Simulation summary

| formula | system | method | remark | result |
|---|---|---|---|---|
| dehydrated a-SiO2 surface carrying free OH groups (1.4 per nm²) alongside strained, exposed Si atoms | C atom (bonded to N and 2 C; C-N 1.38 Å, C-C 1.40 Å) of intact adsorbed benzotriazole, coverage 0.69 × 10¹⁴ cm⁻² | PBEsol ΔSCF on r2SCAN+rVV10 geometries | its lab check passed, but had no case like this; one small patch, and a learned potential made the glass; the surface is metastable, as it has a lower form | core-level C 1s binding energy (from the vacuum level of the adsorbate-free surface, calibrated to one measured line) 292.72 eV |
| bare Ru(0001) surface | C atom (in C5H7CuO2; bonded to 3 H and C; C-C 1.51 Å) of the adsorbed product of the step Cu(acac)2 → Cu(acac)* + acac*, coverage 0.99 × 10¹⁴ cm⁻² | PBEsol ΔSCF on r2SCAN+rVV10 geometries | its lab check passed, but had no case like this; the product may have lower forms | core-level C 1s binding energy (from the Fermi level, calibrated to one measured line) 284.78 eV |
| hydroxylated monoclinic HfO2(-111), with 2.3 terminal OH and 2.3 bridging OH per nm² | C atom (bonded to 2 H and 2 C; 2.4 Å above the adsorbate-free surface's top heavy atom; one of 3 alike) of intact adsorbed HexSH, coverage 0.76 per nm² | r2SCAN ΔSCF on r2SCAN+rVV10 geometries | its lab check passed, but had no case like this | core-level C 1s binding energy (from the vacuum level of the adsorbate-free surface, calibrated to one measured line) 289.86 eV |